r²SCAN+D3(BJ) predicts that CsRbF2 (P4/mmm) has an E_form of -2.89 eV atom⁻¹.
LDA gives SbAlP2 (R3m) (remark: doubtful: it includes the strain energy of another functional's geometry) an E_form of -0.01 eV atom⁻¹.
PBE predicts that cubic TiGe (F-43m, #216) has an E_form of 0.43 eV atom⁻¹.
PBE predicts that La2FeSiO6 (P-1) (remark: not the ground state) has an E_form of -2.70 eV atom⁻¹.
PET-OMat-S (machine-learned potential) gives Hf2VN3 (P21/m) an E_form of -1.53 eV atom⁻¹.
RPBE gives trigonal PbHgSe2 (P3m1, #156) an E_form of -0.41 eV atom⁻¹.
PBE gives orthorhombic SmCr2Mn5C2 (Cmmm, #65) an E_form of 0.09 eV atom⁻¹.
PBEsol gives Ag2PbGeSe4 (I-4) an E_form of -0.17 eV atom⁻¹.
PET-OMat-S (machine-learned potential) predicts that AgInSi (I4mm) has an E_form of 0.29 eV atom⁻¹.
PBE predicts that V4InC3 (P63/mmc) has an E_form of -0.46 eV atom⁻¹.
PBE predicts that trigonal WMoSe2Te2 (P3m1, #156) (remark: doubtful: it includes the strain energy of another functional's geometry) has an E_form of -0.32 eV atom⁻¹.
PBE predicts that Co3NiAl4 (Im-3m) has an E_form of -0.60 eV atom⁻¹.